shorted thin-film capacitor of wurtzite-structured Al0.67Sc0.33N(0001) with Si-terminated NiSi2(111) as top and bottom electrodes, 8 cation planes thick, ordered alloy with zigzag chains of the rarer cation, fluorite-type NiSi2 strained to fit the film, abrupt single-domain model, polarized from bottom to top, with one N moved from the film's outermost layer into the electrode at the bottom interface, one per 83 Å², neutral cell | r²SCAN+rVV10 (remark: not checked against measurements; an electrode reconstructed; the defect is spread over several sites) | distance of the closest silicon atom from the vacancy site in the optimised geometry: 2.27 angstrom | distance of the closest scandium atom from the vacancy site in the optimised geometry: 1.94 angstrom | distance of the closest nitrogen atom from the vacancy site in the optimised geometry: 2.77 angstrom | distance of the closest aluminum atom from the vacancy site in the optimised geometry: 1.58 angstrom | distance from the moved N to the nearest Si (after relaxation): 1.79 Å | distance from the moved N to the nearest Ni (after relaxation): 1.97 Å